DFT results

Tl3AlCl6 (Cmc21) was studied in r2SCAN+rVV10, where its electron effective mass along c equals 0.95 m₀, its electron effective mass along the a axis equals 1.0 m₀ and its electron effective mass along [010] equals 1.1 m₀.
LiPb2BrCl4 (C2/m, No. 12) was studied in r2SCAN+rVV10, where its electron effective mass along [010] equals 0.31 m₀, its electron effective mass along an axis tilted 14 degrees from [101] equals 0.35 m₀ and its electron effective mass along an axis tilted 7 degrees from [10−1] equals 0.78 m₀.